| Compound | System | Theory | Remark | AIM charge of C [e] | Approximate partial volume of C [Å^3] | Δr$_{max}$ over all host atoms (found for Ta) [Å] |
|---|---|---|---|---|---|---|
| added carbon atom in amorphous Ir$_{45}$Ta$_{55}$ | one cell, lowest-energy site, Ta neighbor distances 2.16, 2.17, 2.17, 2.18, 2.21, 2.22 Å | r²SCAN | a learned potential made the glass | -1.94 | 2.7 | 0.22 |